| crystal | space group | system | method | result |
|---|---|---|---|---|
| Ga4As3P | P-43m | thickness: 1500, lifetime: 10 | DEVSIM | efficiency of the tandem cell 33.1 %; short-circuit current of the top cell 17.7 mA/cm²; short-circuit current of the silicon cell 24.8 mA/cm²; open-circuit voltage of the top cell 1.35 V |
| In2GaP3 | Imm2 | thickness: 1500, lifetime: 10 | DEVSIM | efficiency of the tandem cell 35.8 %; short-circuit current of the top cell 22.0 mA/cm²; short-circuit current of the silicon cell 20.7 mA/cm² |